Q: What does DFT (r2SCAN) give for an As vacancy near the interface of HfO2 on GaAs(110) (0.9 Å into the GaAs from interface 1, the upper (110) face of GaAs against HfO2, at a site bonded to 3 Ga + 1 Hf) (remark: one site in one model; a metastable level in HSE06; the defect moves or rebonds away from this site; includes a wider rearrangement of the stack; not converged with the cell's size; the same calculation in HSE06 missed its lab check)?
A: The thermodynamic charge transition level ε(-2/-3) referenced to the GaAs valence band maximum is 0.69 eV.